Simulation summary

Task: estimate the LAK on r²SCAN geometries result for a Ga atom (bonded to 5 O; 3.68 Å from the defect) at an O vacancy holding one H (charge +1; as H on metal; the missing O was bonded to 2 In and 2 Zn; nearest metals Zn at 2.0 Å, In at 2.1 Å, In at 2.1 Å, Ga at 3.7 Å and Ga at 3.7 Å) in amorphous indium gallium zinc oxide with an atomic ratio of In:Ga:Zn = 5:1:6 (remark: such values missed their lab check; a learned potential made the glass; includes a lasting rearrangement of the glass).
Answer: quadrupole coupling C_Q of ⁷¹Ga 10.7 MHz

Q: What does r2SCAN give for a Ga atom (bonded to 5 O; 3.97 Å from the defect) at interstitial H (charge -1; as a hydroxyl; nearest metals Ga at 2.4 Å, Ga at 2.5 Å, Ga at 2.6 Å, Ga at 3.1 Å and Ga at 3.2 Å) in amorphous gallium zinc oxide with an atomic Ga:Zn ratio of 5:1 (remark: such values missed their lab check; a learned potential made the glass; metals trap two of the electrons; includes a lasting rearrangement of the glass)?
A: The quadrupole coupling C_Q of ⁷¹Ga is 11.6 MHz and the field-gradient asymmetry η is 0.65.

Q: What does r2SCAN give for a Ga atom (bonded to 4 O at 1.84 to 1.90 Å) in amorphous indium gallium zinc oxide with an atomic ratio of In:Ga:Zn = 1:3:6 (defect-free, quenched sample 8) (remark: such values missed their lab check; a learned potential made the glass)?
A: The quadrupole coupling C_Q of ⁷¹Ga is 20.4 MHz and the field-gradient asymmetry η is 0.61.

Q: What does HSE06 on r²SCAN geometries give for a Ga atom (bonded to 4 O; 3.56 Å from the defect) at an O vacancy with one H 3.0 Å away (charge -1; as H on metal; the missing O was bonded to 3 Ga; the metals nearest to the vacant site are Ga at 1.4 Å, Ga at 1.7 Å, Ga at 2.2 Å, Ga at 3.5 Å and Ga at 3.5 Å) in amorphous In-Ga oxide (In:Ga = 1:5) (remark: such values missed their lab check; a learned potential made the glass; metals trap two of the electrons, and in HSE06 such forms are almost never as stable as charge +1; includes a lasting rearrangement of the glass; the sign means little, as η is near 1)?
A: The quadrupole coupling C_Q of ⁷¹Ga is 13.9 MHz.